Compound & Space group & Case & Theory & Remark & Result \\
\hline
HfN & Fm-3m & solute Ga atoms, element-rich limits at μi = μi(pure element) or where a vacancy formation energy reaches zero, other compounds neglected & PBEsol on r²SCAN geometries & the same calculation in r2SCAN missed its lab check & equilibrium Ea for Hf-vacancy-assisted diffusion from the ground-state site, Hf-rich 5.92 eV; Hf-rich equilibrium activation enthalpy of diffusion via V_N, with its most stable site as the zero of energy 3.31 eV; N-rich equilibrium activation enthalpy of diffusion via V_Hf, with its most stable site as the zero of energy 3.49 eV; equilibrium Ea for N-vacancy-assisted diffusion from the ground-state site, N-rich 8.47 eV \\
HfC & Fm-3m & solute Ga atoms, element-rich limits at μi = μi(pure element) or where a vacancy formation energy reaches zero, other compounds neglected & PBEsol on r²SCAN geometries & the same calculation in r2SCAN missed its lab check; this route is in doubt & equilibrium Ea for Hf-vacancy-assisted diffusion from the ground-state site, Hf-rich 13.46 eV; C-rich equilibrium activation enthalpy of diffusion via V_Hf, with its most stable site as the zero of energy 9.81 eV \\